Simulation summary

* 3C-SiC (F-43m) with V on 3.12% of the C sites (1.5×10²¹ cm⁻³), periodic array of neutral dopants, at the undoped r2SCAN lattice, site symmetry 3m, no spin-orbit coupling: HSE06 on r2SCAN geometries (remark: not checked against measurements; the valence band edge is ill-defined) theoretical mean energy of the second-lowest minority-spin V d level in the gap (above the valence band edge) 1.03 eV, theoretical bottom of the second-lowest minority-spin V d level in the gap (above the valence band edge) 1.01 eV, theoretical top of the second-lowest minority-spin V d level in the gap (above the valence band edge) 1.05 eV, filling of the second-lowest minority-spin V d level in the gap 100 %, share on V of the second-lowest minority-spin V d level in the gap 40 %